| Compound | Symmetry | Method | Remark | Result |
|---|---|---|---|---|
| IrAsTe | P2_13, #198 | evGW0@r2SCAN | - | calculated bandgap 1.2 eV |
| Zn2AlGa3O8 | R-3m | HSE06 hybrid DFT | doubtful: it includes the strain energy of another functional's geometry | enthalpy of mixing ΔH_mix from the Fd-3m end members ZnGa2O4 and ZnAl2O4 5.683 meV per atom |